TaNbP2 in Imm2 by DFT (PBE) → lattice constant a 3.335 Å, lattice constant b 3.349 Å, lattice constant c 11.43 Å, density 8.738 g/cm³, mean distance to the nearest neighbour 2.537 Å
NaInClI in P4/mmm by DFT (PBEsol) → density 3.781 g/cm³, mean distance to the nearest neighbour 3.088 Å, lattice constant a 4.620 Å, lattice constant c 6.176 Å, mean distance from the In site to its 6 nearest neighbours 3.207 Å
AlAsO₄ in P-42₁m by PET-OMat-S (machine-learned potential) → lowest optical phonon at the zone centre (negative if imaginary) -26.02 cm⁻¹
Ca3PtVO6 in R-3c by PBE+U → energy of formation -2.50 eV per atom
AlGaN₂ in P3m1, uniaxial [1-100] strain of -1.5% by PBE0@PBE → computed smallest direct gap 4.613 eV
Zn₅S₄Se in I-4m2, biaxially strained by -1.2% in the (001) plane by r2SCAN meta-GGA → strain normal to the (001) plane 1.438 %
Sn₂Ge₂SSe₇ in Cm by PET-MAD-S 1.6+D3(BJ) (machine-learned potential) → lowest optical phonon at the zone centre (negative if imaginary) 23.78 cm⁻¹
CdMnAsCl in P-6m2 by rVV10+U → largest spin moment on one atom 4.608 μB